DFT results

r2SCAN gives Rh₄GeSb₃ (Pm, #6) an unscreened free-carrier plasma energy ħω_p of 3.32 eV, a lowest unscreened intraband plasma energy over electric-field directions of 2.74 eV, a lowest volume plasmon energy E_p of 19.42 eV, an α_s (opaque sample) of 50 %, a visible light transmittance of a 10 nm film of 22 % and a spectral width of the hyperbolic regime of 0.00 eV.
r2SCAN gives BaAu₅ (P6/mmm, #191) an unscreened free-carrier plasma energy ħω_p of 5.60 eV, a lowest unscreened intraband plasma energy over electric-field directions of 4.50 eV, a lowest volume plasmon energy E_p of 9.68 eV, a plasmonic figure of merit −ε′/ε″ at 633 nm of 0.47, an α_s (opaque sample) of 36 % and a visible light transmittance of a 10 nm film of 46 %.
r2SCAN gives CmPt2 (Fd-3m) an unscreened free-carrier plasma energy ħω_p of 3.14 eV, a lowest unscreened intraband plasma energy over electric-field directions of 3.01 eV, a lowest volume plasmon energy E_p of 13.71 eV, an α_s (opaque sample) of 42 %, a visible light transmittance of a 10 nm film of 19 % and a mean imaginary part of the interband dielectric function from 800 to 2500 nm of 40.
r2SCAN gives Li₂PdPb₂ (Fddd, #70) an unscreened free-carrier plasma energy ħω_p of 5.25 eV, a lowest unscreened intraband plasma energy over electric-field directions of 4.88 eV, a lowest volume plasmon energy E_p of 11.72 eV, a plasmonic figure of merit −ε′/ε″ at 633 nm of 0.60, an α_s (opaque sample) of 36 % and a visible light transmittance of a 10 nm film of 43 %.
r2SCAN gives LaNiAgSi₂ (P4/nmm, #129) an unscreened free-carrier plasma energy ħω_p of 4.52 eV, a lowest unscreened intraband plasma energy over electric-field directions of 2.91 eV, a lowest volume plasmon energy E_p of 14.90 eV, a plasmonic figure of merit −ε′/ε″ at 633 nm of 0.00, an α_s (opaque sample) of 46 % and a visible light transmittance of a 10 nm film of 32 %.
r2SCAN predicts that BaNi₄In₆ (I-42m, #121) has an unscreened free-carrier plasma energy ħω_p of 1.53 eV, a lowest unscreened intraband plasma energy over electric-field directions of 1.37 eV, a lowest volume plasmon energy E_p of 11.69 eV, an α_s (opaque sample) of 42 %, a visible light transmittance of a 10 nm film of 17 % and a spectral width of the hyperbolic regime of 0.00 eV.
r2SCAN predicts that Mg₂IrGa (P6₃/mmc, #194) has an unscreened free-carrier plasma energy ħω_p of 5.29 eV, a lowest unscreened intraband plasma energy over electric-field directions of 4.14 eV, a lowest volume plasmon energy E_p of 3.91 eV, an extent of the optically clear region above the plasmon energy of 0.00 eV, an α_s (opaque sample) of 40 % and a visible light transmittance of a 10 nm film of 30 %.
r2SCAN predicts that Ta₃Nb₂Al (Cmmm, #65) has an unscreened free-carrier plasma energy ħω_p of 4.50 eV, a lowest unscreened intraband plasma energy over electric-field directions of 3.88 eV, a lowest volume plasmon energy E_p of 20.85 eV, an α_s (opaque sample) of 38 %, a visible light transmittance of a 10 nm film of 17 % and a spectral width of the hyperbolic regime of 0.00 eV.
r2SCAN predicts that Sc₄Rh₂PtIn (R-3m, #166) has an unscreened free-carrier plasma energy ħω_p of 4.76 eV, a lowest volume plasmon energy E_p of 12.52 eV, a plasmonic figure of merit −ε′/ε″ at 633 nm of 0.34, an α_s (opaque sample) of 41 %, a visible light transmittance of a 10 nm film of 51 % and a spectral width of the hyperbolic regime of 0.00 eV.
r2SCAN predicts that BaPdCuSi2 (I-4m2) has an unscreened free-carrier plasma energy ħω_p of 4.90 eV, a lowest unscreened intraband plasma energy over electric-field directions of 4.59 eV, a lowest volume plasmon energy E_p of 12.77 eV, a plasmonic figure of merit −ε′/ε″ at 633 nm of 0.39, an α_s (opaque sample) of 44 % and a visible light transmittance of a 10 nm film of 49 %.
r2SCAN predicts that face-centered cubic Gd has an unscreened free-carrier plasma energy ħω_p of 2.83 eV, a lowest volume plasmon energy E_p of 11.62 eV, an α_s (opaque sample) of 49 %, a visible light transmittance of a 10 nm film of 32 % and a mean imaginary part of the interband dielectric function from 800 to 2500 nm of 23.
r2SCAN gives Ta11W (Cmmm) an unscreened free-carrier plasma energy ħω_p of 7.16 eV, a lowest unscreened intraband plasma energy over electric-field directions of 6.75 eV, a lowest volume plasmon energy E_p of 22.82 eV, a plasmonic figure of merit −ε′/ε″ at 633 nm of 0.33, an α_s (opaque sample) of 33 % and a visible light transmittance of a 10 nm film of 40 %.
r2SCAN gives Ti₄TaIr₅ (P4/mmm, #123) an unscreened free-carrier plasma energy ħω_p of 5.14 eV, a lowest unscreened intraband plasma energy over electric-field directions of 4.64 eV, a lowest volume plasmon energy E_p of 13.30 eV, an α_s (opaque sample) of 43 %, a visible light transmittance of a 10 nm film of 14 % and a spectral width of the hyperbolic regime of 0.00 eV.
r2SCAN predicts that Zr₈Rh₃Cu (P4/mmm, #123) has an unscreened free-carrier plasma energy ħω_p of 3.41 eV, a lowest unscreened intraband plasma energy over electric-field directions of 2.20 eV, a lowest volume plasmon energy E_p of 13.08 eV, a plasmonic figure of merit −ε′/ε″ at 633 nm of 0.02, an α_s (opaque sample) of 39 % and a visible light transmittance of a 10 nm film of 18 %.
r2SCAN predicts that Pt2AlSi (P4mm) has an unscreened free-carrier plasma energy ħω_p of 5.49 eV, a lowest unscreened intraband plasma energy over electric-field directions of 5.17 eV, a lowest volume plasmon energy E_p of 20.92 eV, an α_s (opaque sample) of 49 %, a visible light transmittance of a 10 nm film of 29 % and a spectral width of the hyperbolic regime of 0.00 eV.
r2SCAN predicts that Zr2Rh3Cd (P-3m1) has an unscreened free-carrier plasma energy ħω_p of 4.15 eV, a lowest unscreened intraband plasma energy over electric-field directions of 3.69 eV, a lowest volume plasmon energy E_p of 13.07 eV, an α_s (opaque sample) of 48 %, a visible light transmittance of a 10 nm film of 29 % and a spectral width of the hyperbolic regime of 0.00 eV.